DFT results

| compound | symmetry | system | method | result |
|---|---|---|---|---|
| La₂Sc₂In₂O | I4/mmm, No. 139 | - | DFT (LDA) | density of states within about 0.4 eV of the Fermi level 0.684 states/eV per atom |
| (101̄0)-oriented MgYAl surface | P6₃/mmc, No. 194 | t_film = 17.4 Å | DFT (r2SCAN) | surface energy 1.49 J/m² |
| Lu2ZnO4 | C2/m | Mg substituting for Lu (site 2 of 2), 1 in 8 | DFT (r2SCAN) | net spin moment of the cell 0.958 μB; largest spin moment on one atom 0.174 μB |
| Ta₁₀Ga₆N | P3̄1m, No. 162 | Cd_Ga, 1/12 substitution | DFT (r2SCAN) | lattice constant a 7.710 Å; lattice constant c 5.244 Å; mean distance from the doped site to its 12 nearest neighbours 2.891 Å; change in volume per atom 1.018 % |